DFT results

compound & space group & case & functional & remark & result \\
\hline
4H-SiC & P6$_{3}$mc & substitutional Ru impurity at the Si site (RuSi), 4H polytype, charge -1, spin 1/2, on the hexagonal site of Si, about Cs symmetry, nucleus: C with 4 Si at 1.88 to 1.90 Å, 4.77 Å from the atom with the most spin & DD-PBE0 on HSE06 geometries & - & carbon-13 contact hyperfine coupling 14.3 MHz; dipolar part of the ¹³C hyperfine interaction, (A∥ − A$_{iso}$)/2 1.15 MHz; Voronoi atomic spin population ρ 0.013 electrons \\
C & Fd$\bar{3}$m & Be–vacancy pair (BeC–VC), charge -2, spin 1, about C3v symmetry, nucleus: C with 4 C at 1.54 Å, 2.46 Å from the atom with the most spin, mean of 6 alike & r²SCAN on HSE06 geometries & in a test radical the isotropic part was over 25% off the all-electron value & carbon-13 contact hyperfine coupling 13.5 MHz; dipolar part of the ¹³C hyperfine interaction, (A∥ − A$_{iso}$)/2 1.90 MHz \\